Simulation summary

formula & system & theory & remark & C 1s binding energy (referenced to the vacuum level of the adsorbate-free surface, calibrated to one measured line) [eV] \\
\hline
bare monoclinic-phase HfO2 (001) substrate & C atom (bonded to 3 H and N; one of 2 alike) of intact adsorbed SiMe3(NMe2), coverage 0.95 per nm² & PBEsol ΔSCF on r²SCAN+rVV10 geometries & its lab check passed, but had no case like this; the surface is metastable, as it has a lower form; a bond of the surface opens & 291.34 \\